DFT results

Task: estimate the rev-vdW-DF2 result for NbMoN2 (P-6) (-1.5% uniaxial strain along [11-20]).
Answer: D(E) averaged from about 0.4 eV below to about 0.4 eV above EF 0.519 states/eV per atom

Q: What does optB88-vdW give for ScB₂As₃ (P-6m2) (keeping the AlB₂As₃ lattice)?
A: The D(E) averaged from about 0.4 eV below to about 0.4 eV above EF is 0.492 states/eV per atom.

Task: estimate the RPBE result for ZrCoAs (P-42m).
Answer: D(E) averaged from about 0.4 eV below to about 0.4 eV above EF 0.548 states/eV per atom and energy relative to the F-43m ordering 397.5 meV atom⁻¹

Q: What does r2SCAN+D3(BJ) give for Al₃B₅N₈ (P3m1)?
A: The D(E) averaged from about 0.4 eV below to about 0.4 eV above EF is 0.158 states/eV per atom.

Task: estimate the r²SCAN result for TaWC₂ (C2/m) ([001]–[010] shear strain: +4.5%).
Answer: D(E) averaged from about 0.4 eV below to about 0.4 eV above EF 0.370 states/eV per atom, strain energy 8.466 meV atom⁻¹ and tangential stress 6.314 GPa

Q: What does rev-vdW-DF2 give for Pd₂Se₃S (P2₁)?
A: The D(E) averaged from about 0.4 eV below to about 0.4 eV above EF is 0.261 states/eV per atom.

Q: What does BLYP give for HfV₃O₈ (Immm)?
A: The D(E) averaged from about 0.4 eV below to about 0.4 eV above EF is 0.500 states/eV per atom, the spin polarization ratio near the Fermi energy is 93.14 % and the largest local magnetic moment (spin contribution) is 1.048 Bohr magnetons.

Q: What does LDA give for C14 TiMn₂ (-0.75% isotropic strain within the (0001) plane)?
A: The D(E) averaged from about 0.4 eV below to about 0.4 eV above EF is 1.319 states/eV per atom, the strain energy is 1.234 meV atom⁻¹ and the mean in-plane normal stress in the tension-positive convention is -2.879 GPa.

Task: estimate the GGA-PBE result for BaSr₂Nb₃O₉ (P4/mmm) (+2.4% isotropic strain within the (110) plane).
Answer: D(E) averaged from about 0.4 eV below to about 0.4 eV above EF 0.256 states/eV per atom and mean in-plane normal stress in the tension-positive convention 6.562 GPa

Task: estimate the GGA-PBE result for Li2NbO2 (C2/m).
Answer: D(E) averaged from about 0.4 eV below to about 0.4 eV above EF 0.195 states/eV per atom

Q: What does optB88-vdW give for Co₂Ni₃Si₁₀ (I4/mmm)?
A: The D(E) averaged from about 0.4 eV below to about 0.4 eV above EF is 0.215 states/eV per atom.

Task: estimate the rev-vdW-DF2 result for TaW₂ReS₈ (Pmm2).
Answer: D(E) averaged from about 0.4 eV below to about 0.4 eV above EF 0.341 states/eV per atom

Task: estimate the WC result for AlIn (Fd-3m).
Answer: D(E) averaged from about 0.4 eV below to about 0.4 eV above EF 0.449 states/eV per atom

Task: estimate the AM05 result for Li₂CSe₃ (P6₃/mcm).
Answer: D(E) averaged from about 0.4 eV below to about 0.4 eV above EF 0.162 states/eV per atom

Q: What does GGA-PBE give for Hf₄ZrTa₅Si₆ (P3) (+3.6% biaxial strain in (0001), no Poisson relaxation)?
A: The D(E) averaged from about 0.4 eV below to about 0.4 eV above EF is 0.637 states/eV per atom.

Task: estimate the LDA result for CoNi₂Si₆ (I4/mmm).
Answer: D(E) averaged from about 0.4 eV below to about 0.4 eV above EF 0.160 states/eV per atom

Q: What does GGA-PBE give for MnZn (Pm-3m) (remark: not the ground state; doubtful)?
A: The D(E) averaged from about 0.4 eV below to about 0.4 eV above EF is 0.649 states/eV per atom.

Q: What does GGA-PBEsol give for InAg3O2 (Pmma) (remark: doubtful: the average over energy may be far from the value at the Fermi level itself, and can even change the other way)?
A: The D(E) averaged from about 0.4 eV below to about 0.4 eV above EF is 0.179 states/eV per atom.

Task: estimate the r²SCAN result for TaSi₃C₄ (P3m1).
Answer: D(E) averaged from about 0.4 eV below to about 0.4 eV above EF 0.134 states/eV per atom

Q: What does vdW-DF2 give for Sc₈P₃I₃ (C2/m) (uniaxially strained by -1% along [001])?
A: The D(E) averaged from about 0.4 eV below to about 0.4 eV above EF is 0.836 states/eV per atom.

Q: What does GGA-PBE give for WMo₃O₈ (Cmmm)?
A: The D(E) averaged from about 0.4 eV below to about 0.4 eV above EF is 0.312 states/eV per atom.

Task: estimate the GGA-PBEsol result for NiCu3Al8 (C2).
Answer: D(E) averaged from about 0.4 eV below to about 0.4 eV above EF 0.370 states/eV per atom

Q: What does RPBE give for HfTi₃Si₄ (P2₁/m) (P21/m ordered phase, 30% dissimilar pairs)?
A: The D(E) averaged from about 0.4 eV below to about 0.4 eV above EF is 0.391 states/eV per atom.

Q: What does GGA-PBE give for Ta₂NbN₃ (Imm2) (Imm2 ordered phase, 50% dissimilar pairs)?
A: The D(E) averaged from about 0.4 eV below to about 0.4 eV above EF is 0.079 states/eV per atom.

Q: What does GGA-PBEsol give for Hf₂Ti₂AlN₃ (P-3m1) (at 4 GPa)?
A: The D(E) averaged from about 0.4 eV below to about 0.4 eV above EF is 0.281 states/eV per atom.

Task: estimate the PBE+D3(BJ) result for HfTiSSe₃ (P3m1).
Answer: D(E) averaged from about 0.4 eV below to about 0.4 eV above EF 0.227 states/eV per atom

Task: estimate the GGA-PBEsol result for Co₂Pd₃Ni₃Ge₈ (Pm).
Answer: D(E) averaged from about 0.4 eV below to about 0.4 eV above EF 0.391 states/eV per atom

Task: estimate the LDA result for HfSi₃C₂Ge₂ (P3m1).
Answer: D(E) averaged from about 0.4 eV below to about 0.4 eV above EF 0.271 states/eV per atom

Task: estimate the GGA-PBE result for Ge₂Si₅C₅ (P3m1).
Answer: D(E) averaged from about 0.4 eV below to about 0.4 eV above EF 0.191 states/eV per atom

Q: What does LDA give for CoNi₃Si₈ (Pm-3m) ([001]–[110] shear strain: +6.75%) (remark: doubtful)?
A: The D(E) averaged from about 0.4 eV below to about 0.4 eV above EF is 0.216 states/eV per atom.

Q: What does revTPSS give for BaHfNi₄Al₆ (P6/mmm) (uniaxially strained by -3% along [1-100])?
A: The D(E) averaged from about 0.4 eV below to about 0.4 eV above EF is 0.554 states/eV per atom.

Q: What does PBE+U give for barium iron niobate (Ba₂FeNbO₆) (P4/mmm) (P4/mmm ordered phase, 33% dissimilar pairs)?
A: The D(E) averaged from about 0.4 eV below to about 0.4 eV above EF is 0.043 states/eV per atom, the spin polarization ratio near the Fermi energy is 34.57 % and the largest local magnetic moment (spin contribution) is 4.292 Bohr magnetons.